Simulation summary

DFT (PBEsol) gives CaCo4In6 in No. 121 an average volume per atom of 18.9 Å³ per atom.
AM05 gives a W_V center in tetragonal VIr (substituted fraction x = 1/16) (remark: doubtful: it includes the strain energy of another functional's geometry) a substitution energy of 0.48 eV.
HISS predicts that the (11-20) ordered Ga0.5Al0.5Bi surface in No. 160 (t_film = 6.7 Å) (remark: doubtful: it includes the strain energy of another functional's geometry) has a surface energy of 0.49 J/m².
r²SCAN+D3(BJ)-ATM gives a Na_Sr center (10-fold site) in Sr3TiO5 in No. 140 (substituted fraction x = 1/12) a M_tot per cell of 1 μ_B and a highest spin moment of any atom of 0.248 μ_B.